| compound | symmetry | case | functional | remark | result |
|---|---|---|---|---|---|
| cubic Al₁₂W | No. 204 | Na_{Al}, 1 out of 24 | GGA-PBEsol | - | near-Fermi-level density of states (DOS, window half-width ≈ 0.4 eV) 0.398 states/eV per atom |
| monoclinic O₄TaV | No. 12 | neutral Va_{V}, supercell size: 36 atoms | HSE06 | - | mean radial displacement of the defect's first coordination shell (positive outward) 0.162 Å; maximum displacement of a host atom from its unrelaxed position 0.284 Å |
| Si2C | Cm | N substituting for C (site 3 of 4), 25% N | vdW-DF3-opt1 | - | near-Fermi-level density of states (DOS, window half-width ≈ 0.4 eV) 0.134 states/eV per atom |
| triclinic Sb₅ScSe₃Te₆ | No. 1 | neutral V_{Te} (site 1 of 6), supercell size: 30 atoms | r2SCAN+D3(BJ) | - | mean radial displacement of the defect's first coordination shell (positive outward) -0.198 Å; maximum displacement of a host atom from its unrelaxed position 0.552 Å |
| Ta2AuAl | P4mm | (110) surface, 6.0 Å film | MACE-MPA-0 (machine-learned potential) | - | E_surf 1.82 J m-2 |
| hexagonal BGaMo₂ | No. 194 | neutral V_{Mo}, supercell size: 32 atoms | GGA-PBEsol | - | near-Fermi-level density of states (DOS, window half-width ≈ 0.4 eV) 0.455 states/eV per atom |
| trigonal Co₃Cu₅Ni₂ | No. 156 | Pd_{Cu} (site 2 of 5), Pd doping level: 20% | PBEsol+DMFT | - | largest lasting magnetic moment of any d shell in the paramagnetic regime 1.053 Bohr magnetons; largest instantaneous d-shell magnetic moment 1.687 Bohr magnetons |
| AuSn | Pnma | (100) surface, 4.3 Å film | LDA | doubtful: it includes the strain energy of another functional's geometry | E_surf 0.77 J m-2 |
| monoclinic CdMg₂O₆Zn₃ | No. 6 | neutral V_{Zn} (site 3 of 3), supercell size: 24 atoms | r²SCAN | - | total spin magnetic moment of the cell 2 Bohr magnetons; largest on-site spin moment 0.401 Bohr magnetons |
| monoclinic Ba₄Br₄Ge | No. 12 | (001)-oriented surface, 10.0 Å thick film | HSE06 | - | calculated minimum direct energy gap 1.084 eV |
| orthorhombic FGaS | No. 58 | ultrathin sheet, 2-layer | LDA | - | EA 5.31 eV |
| Mo3S2Se4 | Cm | - | rVV10 | - | volume per atom 20.3 Å3/atom |